Computed values

Q: What does r²SCAN+rVV10 give for HfPtS2Se2 (C2/m)?
A: The average Pt-site bond length (6 nearest neighbors) is 2.498 Å.